First-principles data

r2SCAN+rVV10 gives the reaction Si-Si + HBr → Si-Br + H-Si of one molecule with one Si-Si bond in amorphous hydrogenated silicon carbide (a-SiC:H) containing 42 at.% hydrogen (Si<sub>40</sub>C<sub>44</sub>H<sub>60</sub> model) (at one 2.39 Å bond picked for a low transition state, for a low product and as typical, with the attacked Si bonded to 2 C and 2 Si, and the leaving Si to 1 H, 2 C and 1 Si at angles of 98°, 116° and 116° to the bond, in the product) (remark: the glass is a bond-switching model) a distance between the attacked and leaving Si atoms of 3.62 angstrom, a distance between the attacked Si and the Br of the molecule of 2.28 angstrom, a distance d(Br–H) between the molecule's Br and the H being transferred of 2.58 angstrom and a distance of the transferred hydrogen atom from the leaving silicon atom of 1.47 angstrom.